Calculated properties

crystal; symmetry; method; remark; ΔE_mix vs. R-3m Sc4Ir2CoNi and R-3m Al4Ir2CoNi [meV atom⁻¹]
monoclinic NiCoIr2Al3Sc; Cm; SevenNet-0 (machine-learned potential); doubtful; -30.85